First-principles data

Within PBE, GeSi6Sn (Cm) (67% unlike-species pairs, Cm ordering) is found to have a heat of formation of 0.08 eV per atom.